DFT results

## amorphous Si3N4 with 4.3 NH2 and 4.3 NH per nm², surface Si atom (bonded to 4 N; 3.6 Å below the adsorbate-free surface's top heavy atom) beside intact adsorbed RuO4, coverage 0.86 per nm²
HSE06 ΔSCF on r2SCAN+rVV10 geometries results
remark: its lab check passed, but had no case like this; one small patch, and a learned potential made the glass; the surface is metastable, as it has a lower form; a bond of the surface opens
Si 2p3/2 BE (vs. E_vac of the adsorbate-free surface, one-point calibration to experiment): 105.46 eV
ΔE_B(Si 2p3/2) relative to the substrate line: 0.20 eV

## hydrogen-passivated Si(100)-2×1 surface with a single H on every dimer atom, surface Si atom (bonded to H and 2 Si, and to Cl of the adsorbate; level with the adsorbate-free surface's top heavy atom) beside reacted SnCl4 (split into Cl3Sn (on Si) and Cl (on Si)), adsorbate coverage of 0.85 per nm²
HSE06 ΔSCF on r2SCAN+rVV10 geometries results
remark: its lab check passed, but had no case like this; other products may be lower
Si 2p3/2 BE (vs. E_vac of the adsorbate-free surface, one-point calibration to experiment): 105.02 eV
ΔE_B(Si 2p3/2) relative to the substrate line: 1.11 eV

## amorphous SiO2 surface with Si-CH3 species at an areal density of 4.1 nm⁻², Si atom (in a molecule with no bond to the surface; bonded to 3 O and C) of intact adsorbed (3-aminopropyl)triethoxysilane, adsorbate coverage of 0.69 per nm²
r2SCAN ΔSCF on r2SCAN+rVV10 geometries results
remark: its lab check passed, but had no case like this; one small patch, and a learned potential made the glass
Si 2p3/2 BE (vs. E_vac of the adsorbate-free surface, one-point calibration to experiment): 106.41 eV
ΔE_B(Si 2p3/2) relative to the substrate line: -1.68 eV
Si 2p3/2 BE shift from the substrate line (initial-state part only): -1.51 eV
final-state (screening) contribution to the Si 2p3/2 binding energy shift from the substrate line: -0.17 eV

## pristine NiSi(010) in the Pnma setting with b as the smallest lattice parameter, surface Si atom (bonded to H, 4 Ni and Si; 0.2 Å above the adsorbate-free surface's top heavy atom) beside reacted PH3 (split into PH2 (on Si) and H (on Si)), adsorbate coverage of 0.89 per nm²
PBEsol ΔSCF on r2SCAN+rVV10 geometries results
remark: its lab check passed, but had no case like this; the thin slab distorts; the surface is metastable, as it has a lower form; other products may be lower
Fermi-referenced Si 2p3/2 XPS binding energy calibrated to a single measured peak: 99.38 eV
ΔE_B(Si 2p3/2) relative to the substrate line: -0.39 eV

## clean Si-Co-Si trilayer-terminated CoSi2(111), Si atom (bonded to 2 F, and to Co and Si of the surface) of intact adsorbed SiF2, adsorbate coverage of 0.91 per nm²
PBEsol ΔSCF on r2SCAN+rVV10 geometries results
remark: its lab check passed, but had no case like this
Fermi-referenced Si 2p3/2 XPS binding energy calibrated to a single measured peak: 101.14 eV
ΔE_B(Si 2p3/2) relative to the substrate line: 1.56 eV